Calculated properties

compound; case; functional; remark; result
Ta-site Bi in amorphous Ta50N32O18; site-averaged; r2SCAN; "not checked against measurements; a learned potential made the glass; some hops end in hardly any well; only 2 sites gave a value; sites were chosen for an easy hop of the host's atom"; barrier to hop into a neighbouring Ta vacancy 1.07 eV
Ta-site Ga in amorphous Ta50Si20N30; site-averaged; PBEsol on r²SCAN geometries; "not checked against measurements; a learned potential made the glass; some hops end in hardly any well; only 2 sites gave a value; sites were chosen for an easy hop of the host's atom"; "barrier to hop into a neighbouring Ta vacancy 0.80 eV; activation energy of the vacancy hop relative to Ta's own (barrier difference less binding) -1.28 eV"